First-principles data

When the reaction O-H* + SiCl4 + NMe3 → O-SiCl3* + NMe3·HCl (first ligand exchange) on OH-terminated α-cristobalite SiO2(101) with 4.9 OH nm⁻² as single silanols (1.63 nm² surface cell) is calculated with transition-state theory on r2SCAN+rVV10 (remark: this method missed its lab check on barriers; a lower path may exist), the log10 of the rate constant of crossing the barrier in s⁻¹ (from the adsorbed state, 100 °C) is 1.6, the log10 of the rate constant of crossing the barrier in s⁻¹ (from the adsorbed state, 200 °C) is 3.6, the log10 of the rate constant of crossing the barrier in s⁻¹ (from the adsorbed state, 300 °C) is 5.0 and the log10 of the rate constant of crossing the barrier in s⁻¹ (from the adsorbed state, 400 °C) is 5.9. We ran transition-state theory on rev-vdW-DF2//r2SCAN+rVV10 on the etch step SF4(g) → 2 F (each on 1 In) + SF2 (on 1 P) (SF4 breaking its S-F bond) on bare (110) facet of InP (surface unit cell of 1.47 nm²) (remark: not checked against measurements; the saddle may be that of another motion) and found that its log10 of the rate constant of crossing the barrier in s⁻¹ (from the start of the path, 25 °C) is 11.1, its log10 of the rate constant of crossing the barrier in s⁻¹ (from the start of the path, 250 °C) is 11.6 and its log10 of the rate constant of crossing the barrier in s⁻¹ (from the start of the path, 600 °C) is 11.9. When the reaction Cl* + H* → HCl (ligand's removal by adsorbed hydrogen; following HCl → Cl* + H*) on adsorbate-free Co(0001) (surface cell area 0.84 nm²) is calculated with transition-state theory on rev-vdW-DF2//r2SCAN+rVV10 (remark: not checked against measurements; the products lie above the transition state), the log10 of the rate constant of crossing the barrier in s⁻¹ (100 °C) is -9.2, the log10 of the rate constant of crossing the barrier in s⁻¹ (200 °C) is -4.1, the log10 of the rate constant of crossing the barrier in s⁻¹ (300 °C) is -0.7 and the log10 of the rate constant of crossing the barrier in s⁻¹ (400 °C) is 1.7. When the reaction GeH3SiH3(g) + H* → SiH3* + GeH4(g) (exchange with a surface group; the molecule's Si atom gives one of its own H atoms to the leaving group, and takes the surface's) at a surface Ge atom next to Si on H-terminated Si(001)-(2×1) (2.36 nm² surface cell) is calculated with transition-state theory on HSE06-D3(BJ)//r2SCAN+rVV10 (remark: not checked against measurements), the log10 of the rate constant of crossing the barrier in s⁻¹ (from the adsorbed state, 800 °C) is 4.0 and the log10 of the rate constant of crossing the barrier in s⁻¹ (from the adsorbed state, 1000 °C) is 5.4. When the reaction O-H* + SnCl2 → O-SnCl* + HCl (first ligand exchange) on hydroxylated rutile SnO2(110) with 4.7 terminal OH and 4.7 bridging OH per nm² (surface cell area 1.29 nm²) is calculated with transition-state theory on HSE06-D3(BJ)//r2SCAN+rVV10 (remark: r2SCAN+rVV10 missed its lab check on barriers; a lower path may exist; other bonds change too; sensitive to the slab's thickness; the products lie above the transition state), the log10 of the rate constant of crossing the barrier in s⁻¹ (from the adsorbed state, 100 °C) is 1.0, the log10 of the rate constant of crossing the barrier in s⁻¹ (from the adsorbed state, 200 °C) is 3.5, the log10 of the rate constant of crossing the barrier in s⁻¹ (from the adsorbed state, 300 °C) is 5.2 and the log10 of the rate constant of crossing the barrier in s⁻¹ (from the adsorbed state, 400 °C) is 6.3. When the reaction GeH3SiH3(g) + H* → GeH3* + SiH4(g) (exchange with a surface group; the molecule's Ge atom gives one of its own H atoms to the leaving group, and takes the surface's) at a surface Si atom on H-terminated Si(001)-(2×1) (2.36 nm² surface cell) is calculated with transition-state theory on HSE06-D3(BJ)//r2SCAN+rVV10 with a ωB97M-V cluster correction (remark: not checked against measurements), the log10 of the rate constant of crossing the barrier in s⁻¹ (from the adsorbed state, 800 °C) is 5.3 and the log10 of the rate constant of crossing the barrier in s⁻¹ (from the adsorbed state, 1000 °C) is 6.5. When the etch step (*N)2(*NH)GeF + HCl(g) → (*N)2GeClF···*NH2 (HCl adding across the Ge-N back bond (to *NH); Ge in place of the reacting Si atom) on β-Si3N4(0001) with 6.0 NH2 and 6.0 NH per nm² (1.50 nm² cell) is calculated with transition-state theory on r2SCAN+rVV10 (remark: this method missed its lab check on barriers; a higher saddle may lie on the way; a proton is already shared or passed in the adsorbed state), the log10 of the rate constant of crossing the barrier in s⁻¹ (from the adsorbed state, 25 °C) is -6.7, the log10 of the rate constant of crossing the barrier in s⁻¹ (from the adsorbed state, 250 °C) is 1.8 and the log10 of the rate constant of crossing the barrier in s⁻¹ (from the adsorbed state, 600 °C) is 6.4. When the etch step *GaF2 + F2(g) → *GaF2-F + F (on 1 P), where F is shared with Ga (F2 splitting its F-F bond; once the site has reacted with 2 F2) on unpassivated GaP(110) surface (1.25 nm² supercell) is calculated with transition-state theory on r2SCAN+rVV10 (remark: not checked against measurements; a barrierless path may exist; a higher saddle may lie on the way; a lower path may exist; a surface atom is also pulled from its site; the molecule first splits at other atoms; the saddle covers only a later part of the step), the log10 of the rate constant of crossing the barrier in s⁻¹ (from the start of the path, 25 °C) is 3.6, the log10 of the rate constant of crossing the barrier in s⁻¹ (from the start of the path, 250 °C) is 7.5 and the log10 of the rate constant of crossing the barrier in s⁻¹ (from the start of the path, 600 °C) is 9.5.